First-principles data

Formula & Space group & Functional & Volume [Å³/atom] \\
\hline
MgZrPd$_2$ & P4/mmm, tetragonal & DFT (PBEsol) & 17.0 \\
ordered Mg$_{0.5}$Cd$_{0.5}$S$_{0.5}$Se$_{0.5}$ & Pmc2$_1$, orthorhombic & PET-OMAD-S+D3(BJ) (machine-learned potential) & 24.5 \\